Simulation summary

Ba2SeS [R-3m]
functional: r2SCAN+rVV10
minimum Ba–S interatomic distance: 3.21 Å
minimum Ba–Se interatomic distance: 3.29 Å